DFT results

* Pd adatom on a free-standing 1T-SnS2 monolayer with a nearest-neighbour S divacancy across the layer, one vacancy in the top and one in the bottom face: r²SCAN+rVV10 (remark: not checked against measurements) out-of-plane migration barrier through the layer from the landing site 1.56 eV
* Bi/h-BN free-standing monolayer with a pentagon-heptagon grain boundary, tilt angle 21.8°, homoelemental N-N bonds (one Bi atom): rev-vdW-DF2 on r²SCAN+rVV10 geometries (remark: not checked against measurements; assumes that the spin changes freely) through-sheet diffusion barrier from above, starting at the landing site 4.79 eV, through-layer migration barrier for an atom landing on the lower face, relative to its landing site 5.18 eV
* single Ag adatom on a free-standing pristine 1T-TiS2 monolayer: RPBE on r²SCAN+rVV10 geometries (remark: not checked against measurements) out-of-plane migration barrier through the layer from the landing site 2.82 eV
* single Ru atom on suspended pristine single-layer 1H-WSe2, 2% biaxial tension applied: r²SCAN+rVV10 (remark: not checked against measurements; a trap on the path costs more to leave) out-of-plane migration barrier through the layer from the landing site 0.66 eV
* one Pd atom on free-standing pristine graphene: RPBE on r²SCAN+rVV10 geometries (remark: not checked against measurements) out-of-plane migration barrier through the layer from the landing site 9.72 eV
* Pb adatom on free-standing N-doped monovacancy graphene, with the 3 atoms around the C vacancy replaced by N: HSE06+rVV10 on r²SCAN+rVV10 geometries (remark: not checked against measurements) out-of-plane migration barrier through the layer from the landing site 6.27 eV
* Li adatom on a free-standing 1T-TiS2 monolayer with a nearest-neighbour S divacancy across the layer, one vacancy in the top and one in the bottom face: rev-vdW-DF2 on r²SCAN+rVV10 geometries (remark: not checked against measurements; the empty opening is metastable; assumes that the spin changes freely) out-of-plane migration barrier through the layer from the landing site 1.40 eV
* single Mg atom on freestanding pristine monolayer 1H-WSe2: RPBE on r²SCAN+rVV10 geometries (remark: not checked against measurements) out-of-plane migration barrier through the layer from the landing site 4.41 eV
* single Pt adatom on free-standing graphene containing a reconstructed V2(555-777) divacancy: r²SCAN+rVV10 (remark: not checked against measurements) out-of-plane migration barrier through the layer from the landing site 2.87 eV
* single Mn atom on free-standing ML 1H-WSe2 with one empty Se column: RPBE on r²SCAN+rVV10 geometries (remark: not checked against measurements; assumes that the spin changes freely) out-of-plane migration barrier through the layer from the landing site 2.48 eV
* single Fe atom on freestanding 1H-TaS2 monolayer with one S vacancy in the top S layer: rev-vdW-DF2 (remark: not checked against measurements) through-sheet diffusion barrier from above, starting at the landing site 1.52 eV, through-layer migration barrier for an atom landing on the lower face, relative to its landing site 1.78 eV
* one Cu atom on free-standing monolayer 1H-WSe2 with two Se vacancies, one in each face and as close as they can be: RPBE on r²SCAN+rVV10 geometries (remark: not checked against measurements) out-of-plane migration barrier through the layer from the landing site 2.75 eV